{"compound": "diamond cubic Si", "space_group": "Fd-3m", "system": "Al-F pair (Al(Si)–F(i)), charge 0, C1 symmetry, local vibrational mode: the only one, an asymmetric Si-F-Al stretch", "method": "DFT (r2SCAN)", "mode kinetic energy fraction on the defect F": 0.77, "mode KE fraction on one Si (1.69 Å from defect F)": 0.19, "mode kinetic energy fraction on the defect Al": 0.03, "vibration angle of the defect's F atom from a ⟨111⟩ direction [°]": 1}
{"compound": "4H-SiC", "space_group": "P63mc", "system": "B-F pair (B(Si)–F(C)), 4H polytype, charge +2, Cs symmetry, local vibrational mode: the 2nd highest of 2, mostly of atoms other than the defect's B and F, in a phonon gap", "method": "DFT (r2SCAN)", "greater of the fractional contributions to the mode kinetic energy from the 2 C neighbours 1.63 Å away from the B of the defect": 0.14, "squared amplitude of the normalised mass-weighted eigenvector on a C atom 1.63 Å from the defect B, smaller of 2 such values": 0.12, "modal KE fraction (nearby C, maximum of 4 values)": 0.11, "mode kinetic energy fraction on the 2nd-largest contributor of 4 nearby C atoms": 0.10, "normalised kinetic energy distribution (KED) weight of the C atom contributing 3rd most to the mode out of 4 nearby": 0.10, "squared amplitude of the normalised mass-weighted eigenvector on a nearby C atom (4th largest value among 4 such atoms)": 0.08}
{"compound": "monoclinic HfO2", "system": "O-O pair (O(i)–O(i)), charge +1, at a 3-fold site of O, C1 symmetry, local vibrational mode: the highest of 2", "method": "DFT (r2SCAN)", "fraction of the mode's kinetic energy on one O atom 1.40 Å from the defect O atom": 0.28, "share of the mode's kinetic energy (on the defect's O with the longer distance to its nearest O)": 0.25, "fraction of the mode's kinetic energy on one O atom 1.48 Å from the defect O atom": 0.24, "share of the mode's kinetic energy (on the defect's O with the shorter distance to its nearest O)": 0.21}
{"compound": "alpha-quartz SiO2", "space_group": "P3221", "system": "C-Li pair (C(Si)–Li(i)), charge +1, C2 symmetry, local vibrational mode: the 3rd highest of 3, in a phonon gap", "method": "DFT (r2SCAN)", "mode kinetic energy fraction on the defect C": 0.60, "fraction of the mode's kinetic energy on an O atom 1.36 Å from the defect's C (larger fraction of 2 such atoms)": 0.09, "squared amplitude of the normalised mass-weighted eigenvector on one O atom at a distance of 1.43 Å from the defect C": 0.07, "mode kinetic energy fraction on O at 1.36 Å from the defect C atom (lower value of 2 such neighbors)": 0.04, "angle of the mode eigenvector to the crystallographic c axis at the defect's carbon atom [°]": 53}
{"compound": "β-Si3N4", "system": "Ti-H pair (Ti(Si)–H(i)), charge -1, Cs symmetry, local vibrational mode: the 4th highest of 8, mostly of atoms other than the defect's H", "method": "DFT (r2SCAN)", "remark": "may lie within the host's longitudinal optical band", "fraction of the mode's kinetic energy on an N atom 2.06 Å from the defect's H (larger fraction of 2 such atoms)": 0.38, "mode kinetic energy fraction on N at 2.06 Å from the defect H atom (lower value of 2 such neighbors)": 0.36, "greater of the fractional contributions to the mode kinetic energy from the 2 Si neighbours 1.78 Å away from the H of the defect": 0.03, "squared amplitude of the normalised mass-weighted eigenvector on a Si atom 1.78 Å from the defect H, smaller of 2 such values": 0.03}
{"compound": "wurtzite GaN", "space_group": "P63mc", "system": "vacancy-H pair (V(N)–H(i)), charge 0, Cs symmetry, local vibrational mode: the 3rd highest of 3, a bend or wag of H across its bonds to Ga and Ga", "method": "DFT (r2SCAN)", "mode kinetic energy fraction on the defect H": 0.67, "modal KE fraction (nearby N, maximum of 4 values)": 0.12, "mode kinetic energy fraction on the 2nd-largest contributor of 4 nearby N atoms": 0.11, "normalised kinetic energy distribution (KED) weight of the N atom contributing 3rd most to the mode out of 4 nearby": 0.03, "squared amplitude of the normalised mass-weighted eigenvector on a nearby N atom (4th largest value among 4 such atoms)": 0.03, "angle of the mode eigenvector to the crystallographic c axis at the defect's hydrogen atom [°]": 8}
{"compound": "corundum (Al2O3)", "system": "H-O pair (H(i)–O(i)), charge -1, C1 symmetry, local vibrational mode: the 4th highest of 5", "method": "DFT (r2SCAN)", "fraction of the mode's kinetic energy on one O atom 2.14 Å from the defect O atom": 0.49, "mode kinetic energy fraction on the defect O": 0.18, "mode kinetic energy fraction on the defect H": 0.14, "fraction of the mode's kinetic energy on a nearby Al atom": 0.07}
{"compound": "wurtzite ZnO", "system": "vacancy-H pair (V(Zn)–H(i)), charge -1, Cs symmetry, local vibrational mode: the 2nd highest of 5 found about its light atoms, a bend or wag of H across its bond to O", "method": "DFT (r2SCAN)", "remark": "further local modes may be missing", "mode kinetic energy fraction on the defect H": 0.92, "squared amplitude of the normalised mass-weighted eigenvector on one O atom at a distance of 0.98 Å from the defect H": 0.07, "angle of the mode eigenvector to the crystallographic c axis at the defect's hydrogen atom [°]": 20}
{"compound": "indium gallium zinc oxide (InGaZnO4)", "space_group": "P2/m", "system": "Si-vacancy pair (Si(Ga)–V(In)), Ga and Zn ordered in rows, charge -2, C1 symmetry, local vibrational mode: the highest of 4, mainly a stretch of O-Si", "method": "DFT (r2SCAN)", "squared amplitude of the normalised mass-weighted eigenvector on one O atom at a distance of 1.63 Å from the defect Si": 0.67, "mode kinetic energy fraction on the defect Si": 0.29}